Rb2S3 (Cmc21) / DFT (PBEsol) / bulk modulus 15 GPa
FeGa2Al6 (P-62m) / r2SCAN meta-GGA / volume 15.4 Å³ per atom
CaCd2 (Imma) / r2SCAN, with independent particles / film's extinction coefficient k at 365 nm 2.08 / film's refractive index n at 365 nm 1.12
Ho5SiSe5 (C2/m) / r2SCAN meta-GGA / density 7.35 g/cm³ / energy above competing phases -18 meV/atom / states at Fermi level 0.19 per eV per atom
HoPtGe2 (Immm) / r2SCAN meta-GGA / energy of formation -0.93 eV per atom
GeTe (Pnma) / r2SCAN+D4 / lattice thermal conductivity along a at 300 K by the Boltzmann equation in r2SCAN 0.87 W/(m K) / lattice thermal conductivity along b at 300 K by the Boltzmann equation in r2SCAN 5.97 W/(m K) / lattice thermal conductivity along c at 300 K by the Boltzmann equation in r2SCAN 2.20 W/(m K) / share of the heat-carrying phonons' scattering that is by four-phonon collisions at 300 K by the Boltzmann equation in r2SCAN 20.0 % / free path beyond which half of the heat is carried at 300 K by the Boltzmann equation in r2SCAN 20.4 nm / mean lattice thermal conductivity with one isotope of each element at 300 K by the Boltzmann equation in r2SCAN 3.14 W/(m K) [observed: GeTe (R3m): thermal conductivity = 4.4 W/(m K), thermal conductivity = 7 W/(m K) (300 K)]
Ba4Ti3O10 (Fmm2) / r2SCAN meta-GGA / energy of formation -3.35 eV per atom
NbSiO4 (I41/amd) / r2SCAN meta-GGA / volume 10.7 Å³ per atom
CuCo4InTe8 (F-43m) / HSE06 hybrid DFT (remark: k-mesh untested) / lattice thermal conductivity along a at 300 K by the Boltzmann equation in HSE06 6.62 W/(m K) / lattice thermal conductivity along b at 300 K by the Boltzmann equation in HSE06 6.62 W/(m K) / lattice thermal conductivity along c at 300 K by the Boltzmann equation in HSE06 6.62 W/(m K) / mean lattice thermal conductivity with one isotope of each element at 300 K by the Boltzmann equation in HSE06 6.71 W/(m K) / lattice thermal conductivity in its best direction at 300 K by the Boltzmann equation in HSE06 6.62 W/(m K)
MnFe4Ga (P-1), (10-2) surface / r2SCAN meta-GGA / surface energy 2.05 J/m²
TiNb3O6 (R-3) / r2SCAN+U+rVV10 / bulk modulus 167 GPa
Mg3Sn2O7 (Cmc21) / r2SCANh / volume 10.9 Å³ per atom
CdMn2SnO6 (R3) / r2SCAN meta-GGA / density 6.37 g/cm³ / energy above competing phases 51 meV/atom / cohesive energy 4.60 eV/atom
SrRu2Zn2B (P4/mmm) / Meep, on r2SCAN / wire-grid extinction ratio at 248 nm 17.3 dB / wire-grid transmittance at 248 nm 42 %
wadsleyite (Mg2SiO4) / r2SCAN meta-GGA / net moment 0.00 μB per atom
double perovskite Sr2NiWO6 (I4/m) / Meep, on r2SCAN+U with the gap of HSE06 / wire-grid extinction ratio at 193 nm 20.7 dB / wire-grid transmittance at 193 nm 27 %